First-principles data

BLYP run on BiCuLi₂ in F-43m finished: electronic DOS in a window of about ±0.2 eV centered on the Fermi energy = 0.051 states/eV per atom
HSE06 run on Nb₅Hf in Cmmm, at 7.5 GPa finished: electronic DOS in a window of about ±0.2 eV centered on the Fermi energy = 0.991 states/eV per atom
BEEF-vdW run on Pt₂Te in P6₃/mmc finished: electronic DOS in a window of about ±0.2 eV centered on the Fermi energy = 0.489 states/eV per atom
AM05 run on Cu₄Sc₃Y in P4/mmm, on the lattice of YSc3Pd4 finished: electronic DOS in a window of about ±0.2 eV centered on the Fermi energy = 0.666 states/eV per atom